DFT results

| formula | case | theory | remark | result |
|---|---|---|---|---|
| low-density non-crystalline InGaZnO<sub>4</sub> (mass density 5.53 g/cm³) | Ga atom (bonded to 4 O; 3.23 Å from the defect) at interstitial H (charge -1; as H on metal; nearest metals In at 1.9 Å, In at 2.0 Å, Zn at 2.2 Å, Ga at 3.2 Å and Zn at 3.3 Å) | r²SCAN | such values missed their lab check; a learned potential made the glass; usually not the lowest form at this charge | C_Q(⁷¹Ga) -10.4 MHz; asymmetry parameter of the nuclear quadrupole interaction 0.48 |
| amorphous-phase Ga<sub>2</sub>O<sub>3</sub> | Ga atom (bonded to 4 O; 2.57 Å from the defect) at interstitial H (charge -1; as H on metal; nearest metals Ga at 1.6 Å, Ga at 2.4 Å, Ga at 2.6 Å, Ga at 2.9 Å and Ga at 2.9 Å) | LAK on r2SCAN geometries | such values missed their lab check; a learned potential made the glass; the structure isn't a minimum in HSE06; usually not the lowest form at this charge | C_Q(⁷¹Ga) 21.5 MHz |
| In-Ga-Zn oxide (amorphous, 1:3:2 metal atomic ratio) | Ga atom (bonded to 4 O; 3.74 Å from the defect) (the lower in coupling of 2 such) at an O vacancy (charge 0; the missing O was bonded to 3 Ga; nearest metals Ga at 1.4 Å, Ga at 1.7 Å, Ga at 2.1 Å, Ga at 3.5 Å and Ga at 3.5 Å) | HSE06 on r2SCAN geometries | such values missed their lab check; a learned potential made the glass; the sign means little, as η is near 1 | C_Q(⁷¹Ga) -22.1 MHz |
| amorphous In-Ga-Zn oxide (In:Ga:Zn = 1:2:1) | Ga atom (bonded to 4 O at 1.82 to 1.88 Å), defect-free, quenched sample 2 | r2SCAN with semicore states | such values missed their lab check; a learned potential made the glass | C_Q(⁷¹Ga) 11.7 MHz |
| In-Ga-Zn oxide (amorphous, 2:2:1 metal atomic ratio) | Ga atom (bonded to 4 O at 1.80 to 1.92 Å), undefected host, quenched structure no. 3 | LAK on r2SCAN geometries | such values missed their lab check; a learned potential made the glass | C_Q(⁷¹Ga) 20.5 MHz |
| In-Ga-Zn oxide (amorphous, 1:1:2 metal atomic ratio) | Ga atom (with a share of the trapped electrons; neighbours O at 1.87, 1.87, 2.16 and 2.34 Å; nearest metal Ga at 2.68 Å; 1.59 Å from the defect) at an O vacancy (charge 0; the missing O was bonded to 2 Ga and 1 Zn; nearest metals Ga at 1.6 Å, Ga at 1.6 Å, Zn at 2.4 Å, Zn at 3.2 Å and Zn at 3.6 Å) | LAK on r2SCAN geometries | such values missed their lab check; a learned potential made the glass | C_Q(⁷¹Ga) 29.7 MHz; asymmetry parameter of the nuclear quadrupole interaction 0.53 |
| In-Ga-Zn oxide (amorphous, 3:1:2 metal atomic ratio) | Ga atom (bonded to 5 O at 1.90 to 2.16 Å), undefected host, quenched structure no. 2 | r²SCAN | such values missed their lab check; a learned potential made the glass | C_Q(⁷¹Ga) -13.5 MHz; asymmetry parameter of the nuclear quadrupole interaction 0.76 |
| a-InGaO (In:Ga = 1:5) | Ga atom (with a share of the trapped electrons; neighbours O at 1.92, 1.96, 2.03 and 2.18 Å; nearest metal Ga at 2.48 Å; 4.47 Å from the defect) at interstitial H (charge -1; as a hydroxyl; nearest metals Ga at 2.4 Å, Ga at 2.4 Å, In at 2.5 Å, In at 2.6 Å and Ga at 3.0 Å) | LAK on r2SCAN geometries | such values missed their lab check; a learned potential made the glass; metals trap two of the electrons, and in HSE06 such forms are almost never as stable as charge +1 | C_Q(⁷¹Ga) -25.3 MHz; asymmetry parameter of the nuclear quadrupole interaction 0.79 |